{"compound": "Pd2GeO6", "system": "As atom occupying an O lattice site (next to 2 Ge and 1 Pd) in a sheet, on 1 of 30 sublattice sites", "method": "HSE06", "calculated largest energy gap near the Fermi level [eV]": 1.481, "calculated energy separation between the highest filled and lowest empty states [eV]": 1.481, "M_tot per cell [Bohr magnetons]": 1, "maximum local spin moment [Bohr magnetons]": 0.378}
{"compound": "wurtzite BN", "system": "Cl atom occupying a N lattice site, with 2.78% chlorine", "method": "r²SCAN", "remark": "doubtful: the cell's symmetry or starting geometry may have kept it from a lower structure", "calculated largest energy gap near the Fermi level [eV]": 4.400, "calculated energy separation between the highest filled and lowest empty states [eV]": 0.000, "observed": "undoped BN (phase not stated): band gap 6.4 eV (300 K, indirect)"}